Computed values

## electron-impact cracking of C$_{2}$H$_{3}$Cl gas to C$_{2}$H$_{3}$⁺ + Cl + 2e⁻, parent molecule: chloroethylene
r²SCAN-D4//ωB97X-D3(BJ) results
thermochemical threshold at 0 K: 12.67 eV